Computed values

## monoclinic PbZrO4 in P2/c, temperature: 1600
PET-MAD, by classical dynamics at 300 K results
linear thermal expansion at 300 K in dynamics under a universal potential: 5.6 10⁻⁶/K

## tetragonal Tc9Al8Ge10 in I4mm, temperature: 1600
PET-MAD, by classical dynamics at 300 K results
linear thermal expansion at 300 K in dynamics under a universal potential: 9.2 10⁻⁶/K

## orthorhombic NiGe, temperature: 1100
PET-MAD, by classical dynamics at 300 K results
linear thermal expansion at 300 K in dynamics under a universal potential: 14.1 10⁻⁶/K

## Pd2InAl in P4/mmm, temperature: 1200
PET-MAD, by classical dynamics at 300 K results
linear thermal expansion at 300 K in dynamics under a universal potential: 17.2 10⁻⁶/K

## hexagonal Sc2Co3Ga in P6_3/mmc, temperature: 1600
PET-OMat, by classical dynamics at 300 K results
linear thermal expansion at 300 K in dynamics under a universal potential: 15.1 10⁻⁶/K

## tetragonal MgHfZr2N4 in P4/mmm, temperature: 1600
PET-MAD, by classical dynamics at 300 K results
linear thermal expansion at 300 K in dynamics under a universal potential: 9.4 10⁻⁶/K

## monoclinic Na2NiGa6Al20O41 in C2/m, temperature: 1600
PET-OMat, by classical dynamics at 300 K results
linear thermal expansion at 300 K in dynamics under a universal potential: 8.8 10⁻⁶/K